r2SCAN+D3(BJ) run on NbSSe (Pm, monoclinic) (remark: doubtful) finished: DOS within ~0.4 eV of E_F = 0.584 states/eV per atom
r²SCAN run on ordered Ba0.5Sr0.5O (R-3m, rhombohedral) finished: calculated minimum direct band gap = 3.030 eV
PET-OMAD-S (machine-learned potential) run on epsilon-tantalum mononitride (P-62m, hexagonal) finished: E_f = -1.33 eV/atom; vs experiment: TaN (hexagonal): formation enthalpy -252.5 kJ/mol
GGA-PBEsol run on Sb2RuFeO6 (R3) finished: atomic volume = 12.1 Å^3/atom